[r²SCAN] Rb₂Te₅ [C2/m] (remark: without LO-TO splitting): highest Γ-point phonon frequency = 168 cm^-1
[GW (G₀W₀@PBEsol)] HfTiPtS₆ [P3m1]: theoretical minimum direct energy gap = 1.552 eV